Calculated properties

r²SCAN predicts that Bi2Sc5Si2 [Cmce] has a single-crystal elastic constant C11 of 146 GPa, a single-crystal elastic constant C12 of 42.7 GPa, a single-crystal elastic constant C13 of 41.7 GPa, a single-crystal elastic constant C22 of 149 GPa, a single-crystal elastic constant C23 of 25.6 GPa and a single-crystal elastic constant C33 of 145 GPa. r²SCAN gives Co2RhSe4 [P-1] a single-crystal elastic constant C24 of -12.2 GPa, a single-crystal elastic constant C25 of -4.1 GPa, a single-crystal elastic constant C26 of -13.8 GPa, a single-crystal elastic constant C34 of 6.6 GPa, a single-crystal elastic constant C35 of 16.6 GPa and a single-crystal elastic constant C36 of -5.3 GPa. r²SCAN+U gives In2MgO6V [P1] a single-crystal elastic constant C45 of -3.3 GPa, a single-crystal elastic constant C46 of -0.2 GPa and a single-crystal elastic constant C56 of -9.7 GPa. r²SCAN+rVV10 gives BaSrMgSbAs [Cmc21] a single-crystal elastic constant C44 of 15.3 GPa, a single-crystal elastic constant C55 of 32.3 GPa and a single-crystal elastic constant C66 of 25.5 GPa.